Computed values

Compound & Case & Theory & Remark & C_Q(¹⁷O) [MHz] & Asymmetry η$_Q$ of the quadrupole coupling tensor \\
\hline
a-InGaZnO$_4$ obtained at a quenching rate of 3 K ps⁻¹ & O atom (neighbours Ga at 1.82 Å (which has 4 O), Zn at 1.98 Å (5 O), Zn at 2.03 Å (4 O), In at 2.24 Å (6 O); 2.3 Å from the defect) at an O vacancy (charge +2; the missing O was bonded to 2 Ga and 2 Zn; nearest metals Ga at 2.1 Å, Zn at 2.2 Å, Zn at 2.3 Å, Ga at 2.3 Å and In at 3.4 Å) & r2SCAN & such values missed their lab check; a learned potential made the glass; the sign means little, as η is near 1 & -2.66 & 0.92 \\